DFT results

Within HSE, Cs2NaInSb2 (Ibam) is found to have a theoretical min. direct gap of 1.39 eV and a theoretical band gap with SOC of 1.10 eV.